DFT results

Formula	System	Theory	Remark	⁶⁷Zn quadrupolar coupling constant C_Q [MHz]
amorphous InGaZnO4 generated with a cooling rate of 3 K/ps	Zn atom (bonded to 4 O; 3.74 Å from the defect) at an O vacancy holding two H (charge +2; as one H on metal and a hydroxyl; the missing O was bonded to 3 In and 1 Zn; nearest metals In at 2.1 Å, In at 2.1 Å, In at 2.6 Å, Zn at 2.7 Å and Ga at 3.2 Å)	LAK on r2SCAN geometries	such values missed their lab check; a learned potential made the glass	-25.8